Computed values

Within HSE06, a sheet of CoTeI in C2/m (2 layers) is found to have a calculated band gap of 1.4 eV.

A (11-20)-oriented surface of trigonal Mn<sub>2</sub>Rh<sub>3</sub>Ge in P-3m1 (d<sub>slab</sub> = 4.2 Å) was studied in r2SCAN, where its surface energy γ equals 1.9 J/m².

A (11-20)-oriented surface of trigonal Ge<sub>3</sub>Si<sub>2</sub>C in P3m1 (d<sub>slab</sub> = 9.2 Å) was studied in HSE06, where its electron affinity equals 4.4 eV.

The (11-20) surface of Ba2CaBiO6 in R-3 (12.3 Å film) was studied in PBEsol, where its surface energy γ equals 0.8 J/m².

The (010) surface of Cs2ZnSi in Cmcm (7.8 Å film) was studied in r2SCAN, where its average distance from each atom to its closest neighbor equals 2.967 Å, its geometric slab thickness excluding atomic radii equals 7.633 Å and its minimum interatomic distance equals 2.333 Å.

Within HISS, a sheet of Ag2WSe4 in I-42m (2 layers) is found to have an IP of 5.9 eV.

Within HSE06, cubic NiBi<sub>2</sub> in Pa-3 is found to have a calculated band gap of 0.0 eV.

Within HISS, ScNaGe₂O₆ pyroxene(001) surface (film thickness 10.7 Å) is found to have a calculated direct band gap of 4.324 eV.

A (10-10)-oriented surface of hexagonal Zr<sub>3</sub>CoAl<sub>3</sub>Sn<sub>2</sub> in P-62m (d<sub>slab</sub> = 18.1 Å) was studied in r2SCAN, where its magnetic moment equals 0.1 μB/atom.

Within PBEsol, a (010)-oriented surface of monoclinic Ag<sub>2</sub>SiTe<sub>3</sub> in P2<sub>1</sub>/c (d<sub>slab</sub> = 10.9 Å) is found to have an IP of 5.0 eV.

Within BEEF-vdW, the neutral F self-interstitial (F<sub>i</sub>) in triclinic AgSnF<sub>6</sub> in P-1 (32-atom supercell, referenced to the pure elements) (remark: doubtful: it includes the strain energy of another functional's geometry) is found to have a defect formation enthalpy ΔH<sub>f</sub> of 0.8 eV.

Within PBEsol, a Cr substitutional on Al (Cr<sub>Al</sub>) (next to 8 Al and 4 Ti) in tetragonal TiAl<sub>2</sub> in I4<sub>1</sub>/amd (substituted fraction x = 1/16) is found to have a substitution energy E<sub>sub</sub> of 1.1 eV.